DFT results

BEEF-vdW gives a Fe$_\text{La}$ (q = 0) center in lanthanum ferrite in Imma, #74 (40-atom simulation cell, with respect to the elemental phases) (remark: doubtful: it includes the strain energy of another functional's geometry) a defect formation energy of 7.8 eV. PBEsol predicts that a v$_\text{V}$ (q = 0) center in Al$_3$Mo$_2$V$_2$ in R-3m, #166 (28-atom simulation cell, with respect to the elemental phases) has a defect formation energy of 2.1 eV. r²SCAN gives a V$_\text{Cs}$ (q = 0) center in BaCs$_2$Sn$_2$Te$_4$ in C2/m, #12 (27-atom simulation cell, with respect to the elemental phases) a defect formation energy of 2.7 eV. PBEsol gives a V$_\text{Sb}$ (q = 0) center (site 1 of 5) in AlGa$_4$Sb$_5$ in Cm, #8 (30-atom simulation cell, with respect to the elemental phases) (remark: doubtful) a defect formation energy of 2.6 eV. MACE-MPA-0 (machine-learned potential) gives a V$_\text{Cr}$ (q = 0) center (site 2 of 2) in C$_2$CrMo in P-3m1, #164 (32-atom simulation cell, with respect to the elemental phases) a defect formation energy of 3.4 eV. r2SCAN+rVV10 predicts that a V$_\text{Pd}$ (q = 0) center (site 3 of 4) in Cu$_4$InPd$_7$ in P-1, #2 (24-atom simulation cell, with respect to the elemental phases) has a defect formation energy of 1.4 eV. PET-MAD-S 1.6+D3(BJ) (machine-learned potential) gives a V$_\text{Bi}$ (q = 0) center (site 1 of 2) in Bi$_2$SbSe$_3$ in P-3m1, #164 (36-atom simulation cell, with respect to the elemental phases) a defect formation energy of 2.1 eV. r²SCAN gives a Rh$_\text{i}$ (q = 0) center in Ge$_2$RhSiSr in I4mm, #107 (25-atom simulation cell, with respect to the elemental phases) a defect formation energy of 0.8 eV. WC predicts that a Pb$_\text{Te}$ (q = 0) center (site 2 of 3) in Pb$_7$SeTe$_6$ in I4/mmm, #139 (28-atom simulation cell, with respect to the elemental phases) (remark: doubtful: it includes the strain energy of another functional's geometry) has a defect formation energy of 1.8 eV. HSE06 predicts that a neutral Ge vacancy in AuGeAs2 in I-42d (32-atom cell, from the pure elements) (remark: doubtful: it includes the strain energy of another functional's geometry) has a defect formation energy of 2.6 eV. r²SCAN gives a V$_\text{Ir}$ (q = 0) center in As$_2$IrLa in R-3m, #166 (32-atom simulation cell, with respect to the elemental phases) a defect formation energy of 3.1 eV. LDA gives a V$_\text{Ge}$ (q = 0) center in Ag$_2$GeIn$_2$Se$_6$ in Cc, #9 (44-atom simulation cell, with respect to the elemental phases) (remark: doubtful: it includes the strain energy of another functional's geometry) a defect formation energy of 2.5 eV. r2SCAN+rVV10 predicts that a V$_\text{Se}$ (q = 0) center in CdHg$_2$S$_2$Se in C2, #5 (24-atom simulation cell, with respect to the elemental phases) (remark: doubtful: it includes the strain energy of another functional's geometry) has a defect formation energy of 1.3 eV. PBEsol predicts that a V$_\text{N}$ (q = 0) center (site 2 of 2) in Ga$_3$N$_6$Sc$_2$Y in C2/m, #12 (36-atom simulation cell, with respect to the elemental phases) has a defect formation energy of 3.2 eV. PBEsol gives a V$_\text{S}$ (q = 0) center in K$_2$PbSSe in P-1, #2 (30-atom simulation cell, with respect to the elemental phases) (remark: doubtful: it relaxed to a cell whose proportions differ from the given one's by over 8%) a defect formation energy of 2.2 eV. PBEsol predicts that a neutral Cd vacancy (next to 1 S and 3 Te) in MgCd3STe3 in R3m (32-atom cell, from the pure elements) has a defect formation energy of 2.7 eV. PET-OMat-S (machine-learned potential) predicts that a Rh$_\text{Te}$ (q = 0) center (site 1 of 3) in PtRh$_3$Te$_8$ in C2/m, #12 (36-atom simulation cell, with respect to the elemental phases) (remark: doubtful: the cell, or its vacuum, may be too small for this result) has a defect formation energy of 2.4 eV. PET-OMat-S (machine-learned potential) gives a Pd$_\text{In}$ (q = 0) center in InPd$_2$Pt in P4/mmm, #123 (32-atom simulation cell, with respect to the elemental phases) a defect formation energy of 1.7 eV. r2SCAN+D4 gives an In$_\text{Al}$ (q = 0) center (site 1 of 3) in Al$_3$GaIn$_3$P$_7$ in Imm2, #44 (28-atom simulation cell, with respect to the elemental phases) a defect formation energy of 0.7 eV. PET-OMat-S (machine-learned potential) gives the neutral Rh(Cu) defect in CuAuRh₂Mg₄ in R3̄m (32-site supercell, all Δμ = 0 relative to the elemental phases) a defect formation energy of -1.0 eV. PBEsol predicts that a V$_\text{Ba}$ (q = 0) center in AgBaInP$_2$ in C2/m, #12 (30-atom simulation cell, with respect to the elemental phases) has a defect formation energy of 3.8 eV. PBEsol predicts that a neutral vanadium-on-iridium antisite (next to 11 Ir and 1 V) in Ir$_8$V in I4/mmm, #139 (27-atom supercell, V-rich conditions) has a defect formation energy of -1.3 eV. rev-vdW-DF2 predicts that a V$_\text{Nb}$ (q = 0) center in CNb$_2$P MAX phase (32-atom simulation cell, with respect to the elemental phases) (remark: doubtful: it includes the strain energy of another functional's geometry) has a defect formation energy of 3.8 eV. LDA gives a neutral Mn vacancy in HgMnF6 in R-3 (32-atom cell, from the pure elements) (remark: doubtful: it includes the strain energy of another functional's geometry) a defect formation energy of 13.6 eV. r2SCAN+SOC predicts that a Ti$_\text{Al}$ (q = 0) center in AlRh$_2$Ti in I4/mmm, #139 (32-atom simulation cell, with respect to the elemental phases) (remark: doubtful: it includes the strain energy of another functional's geometry) has a defect formation energy of 1.4 eV. rSCAN predicts that a La$_\text{Pt}$ (q = 0) center in La$_3$Pt$_2$Si$_4$ in C2/m, #12 (27-atom simulation cell, with respect to the elemental phases) (remark: doubtful: it includes the strain energy of another functional's geometry) has a defect formation energy of 3.9 eV. SG4 gives a V$_\text{Cd}$ (q = 0) center in CdRb$_2$SnTe$_4$ in I-42m, #121 (32-atom simulation cell, with respect to the elemental phases) (remark: doubtful: it includes the strain energy of another functional's geometry) a defect formation energy of 2.8 eV. SevenNet-0 (machine-learned potential) gives a V$_\text{C}$ (q = 0) center in dizirconium carbide in P-3m1, #164 (27-atom supercell, C-rich conditions) a defect formation energy of 2.1 eV. mBEEF predicts that a neutral Pt vacancy (next to 3 S and 3 Se) in TaPt2SSe5 in P3m1 (36-atom cell, from the pure elements) (remark: doubtful: it includes the strain energy of another functional's geometry) has a defect formation energy of 4.4 eV. r²SCAN gives a V$_\text{Au}$ (q = 0) center (next to 6 Ag and 6 Au) in Ag$_2$Au$_3$ in P4/m, #83 (30-atom supercell, Au-rich conditions) a defect formation energy of 0.8 eV. PET-OMat-S (machine-learned potential) gives a V$_\text{S}$ (q = 0) center (2-fold site) in AlGaS$_2$Se in Cm, #8 (30-atom simulation cell, with respect to the elemental phases) a defect formation energy of 1.8 eV. rev-vdW-DF2 predicts that a W$_\text{Te}$ (q = 0) center in 2H-tungsten ditelluride in P6$_3$/mmc, #194 (24-atom supercell, Te-rich conditions) has a defect formation energy of 4.6 eV.